Calculated properties

## gaseous Pt(CO)2(PMe3), name: dicarbonyl(trimethylphosphine)platinum
G0W0@ωB97X-D3(BJ)//ωB97X-D3(BJ) results
remark: not checked against measurements
binding energy of occupied level 19 counted down from the HOMO, degenerate levels counted once: 24.8 eV
binding energy of occupied level 20 counted down from the HOMO, degenerate levels counted once: 34.0 eV

## Q³ α-cristobalite SiO2(101) surface (4.9 SiOH nm⁻²), those unreacted O-H bonds that were held in place (1 per cell) around the step O-H* + HfCp2Cl2 → O-Hf(C5H5)2Cl* + HCl, 1.6 nm² cell
finite-field PBEsol results
remark: not checked against measurements; the product may have lower forms; each bond is taken as a local mode
integrated molar absorption coefficient summed over their IR stretching bands (after the step, field normal to the surface): 2 km/mol

## zinc blende Si0.5Ge0.5 [F-43m, No. 216], Mn_i, an ordered alloy, charge +2, spin 5/2, about Td symmetry, nucleus: Ge with 4 Si at 2.40 to 2.47 Å and 1 Mn at 2.83 Å, 2.83 Å from the atom with the most spin, mean of 6 alike
DD-PBE0 on HSE06 geometries results
Voronoi atomic spin population ρ: 0.043 electrons

## gaseous V(NHMe)4⁺, singlet, cation of: tetrakis(methylamido)vanadium
ωB97X-D3(BJ) results
Hirshfeld atomic charge of V: 0.55 e
least positive Hirshfeld charge on one methylamido ligand: 0.09 e
most positive Hirshfeld charge on one methylamido ligand: 0.14 e

## clean β-Mo2N (001) surface, ordered monolayer of the carboxylic acid C13H26O2 (R-COOH → RCOO* + ½ H2, R = dodecyl), 5.54 molecules per nm², 1 per cell
BEEF-vdW on rev-vdW-DF2 geometries results
remark: not checked against measurements; r2SCAN+rVV10's magnetism here may be an artefact; the uncoated surface has a lower, rebuilt form
energy of reaction per attached molecule starting from the unfunctionalised substrate and the gas (negative if downhill): -2.65 eV

## amorphous In-Ga-Zn oxide (In:Ga:Zn = 2:1:3), O atom (neighbours Ga at 1.90 Å (which has 4 O), Zn at 1.91 Å (4 O), In at 2.08 Å (5 O); 3.68 Å from the defect) at interstitial H (charge -1; as H on metal; nearest metals Zn at 1.7 Å, Ga at 1.8 Å, In at 2.6 Å, Ga at 3.0 Å and Zn at 3.0 Å)
r2SCAN ΔSCF results
remark: not checked against measurements; a learned potential made the glass; usually not the lowest form at this charge; without the cell's charged background, about 0.2 eV higher per unit of positive charge
O 1s core-level shift (CLS) from the mean O binding energy in the pristine film: -0.27 eV

## Ga–P bond cleavage in Ga(OH)2(H2O)-PH2 (a cluster model of GaP) by H3PO4 in aqueous solution, no further explicit waters, etchant at 1 mol/L, a path on which the metal first binds the new group
PBE0-D3(BJ)/SMD//B3LYP-D4 results
remark: this method missed its lab check; no saddle was found, so a constrained structure stands in for it; in ωB97M-V/SMD it lies below a neighboring minimum, so is no barrier from that side; includes the metal's uptake of water; the metal may hold too few waters
ΔG‡ for Ga-P bond cleavage via TS3 measured from the separated reactants at 25 °C: -20.9 kJ/mol

## AlN (wurtzite), Ga content 4.17% and Lu content 4.17% of cation sites, stress-free, one quasi-random Al44Ga2Lu2N48 cell, lowest unconstrained path found for polarization reversal in 48 formula units
r²SCAN results
remark: not checked against measurements
ΔE_sw (switching barrier): 84.6 meV per formula unit